DFT results

monoclinic Na3HF2 (space group No. 12), (001) slab, 12.7 Å slab / PBE / film thickness measured between the outermost atomic centers 11.74 Å / shortest interatomic distance 2.223 Å
orthorhombic RhIrO4 (space group No. 65) / PW91 / electronic density of states near the Fermi level (within about 0.2 eV) 0.545 states/eV per atom
wurtzite SiGe / GFN1-xTB (tight binding) / ΔH_mix from the P63/mmc end members Si and Ge -50.06 meV per atom
orthorhombic CoNiB (space group No. 69) / vdW-DF-cx / calculated band-gap energy 0.00 eV
face-centered cubic Ru / PBE / electronic density of states near the Fermi level (within about 0.2 eV) 1.062 states/eV per atom / Fermi velocity averaged over the Fermi surface 6.913 10⁵ m/s
1T-SnSe2 (space group No. 164), 2D form, 4 layers thick / HSE06@PBE / calculated band-gap energy 1.17 eV [observed: bulk SnSe2 (P-3m1): band gap = 1.05 eV (approximate value)]
cubic RuSe2 / LDA / calculated band-gap energy 0.15 eV [observed: optical gap = 1.0 eV (300 K, direct)]
W2S3Se (space group Pmm2) / HSE06 / calculated largest energy gap near the Fermi level 1.428 eV / calculated electronic gap between occupied and empty levels 1.428 eV
hcp Ag (space group P63/mmc), (10-10) surface, 14.9 Å film / PBEsol / mean nearest-neighbour distance 2.830 Å / film thickness measured between the outermost atomic centers 13.03 Å / shortest interatomic distance 2.798 Å
tetragonal GdBi2O4I (space group No. 123), Cd(Gd), 1/4 substitution / PBEsol (remark: doubtful) / net spin magnetisation per cell 20.14 μ_B / highest spin moment of any atom 6.765 μ_B
orthorhombic In2AlP2As (space group No. 44), Vac(Al)[0], 30-atom host supercell, chemical potentials taken from the elemental phases / PBE / energy of formation 4.40 eV
orthorhombic CrFeAs2 (space group No. 26) / SevenNet-l3i5 (machine-learned potential) (remark: doubtful: it relaxed to a cell whose proportions differ from the given one's by over 8%) / Voigt–Reuss–Hill shear modulus 46.69 GPa / Hill-averaged Young's modulus 126.3 GPa / Poisson's ratio ν_H in the Hill approximation 0.352 / isotropic aggregate V_P 5.208 km s⁻¹ / shear sound speed (polycrystalline) 2.486 km s⁻¹ / Debye temperature (elastic) 344.1 K
orthorhombic TiVO4 (space group No. 65), (100) slab, 6.4 Å slab / PBEsol / calculated band-gap energy 0.00 eV
triclinic MgSiO3 (space group No. 2) / PBE / cell parameter a 2.919 Å / lattice parameter b 5.637 Å / lattice parameter c 6.546 Å
VNiF (space group R3m), (11-20) surface, 6.6 Å film / PET-OMAD-S (machine-learned potential) / surface energy 1.48 J m⁻²
tetragonal TaNbSe8 (space group No. 89), (110) slab, 8.3 Å slab / LDA (remark: doubtful: it includes the strain energy of another functional's geometry) / surface energy 0.33 J m⁻²
cubic LiH (space group No. 225), (110) slab, 18.3 Å slab / HSE06 / calculated band-gap energy 3.95 eV
rhombohedral InGaSe2 (space group No. 160), 2D form, 3 layers thick / r2SCAN+D4 (remark: doubtful) / VBM depth below vacuum 5.94 eV
antifluorite Na2S (space group Fm-3m), (110) surface, 13.9 Å film / PBE / calculated band-gap energy 2.22 eV
InGaAsSb (space group R3m), Be substituting for Ga, 1 in 7 / r2SCAN+rVV10 / electronic density of states near the Fermi level (within about 0.4 eV) 0.120 states/eV per atom
calcite-type CdCO3 / PBEsol / E_form -1.42 eV per atom [observed: formation enthalpy = -750.6 kJ/mol (otavite, 298 K)]
zinc-blende GaSb (space group F-43m), (110) surface, 4.4 Å film / PBE / CBM depth below vacuum 3.91 eV [observed: electron affinity = 4.06 eV (single crystal, (110) face, photoelectric threshold minus gap)]
orthorhombic Mn3S2Se (space group No. 71) / PET-OMat-S (machine-learned potential) / bulk elastic modulus 29 GPa
monoclinic Ni2GeSi (space group No. 11), (001) slab, 17.0 Å slab / PBEsol / electronic density of states near the Fermi level (within about 0.2 eV) 0.350 states/eV per atom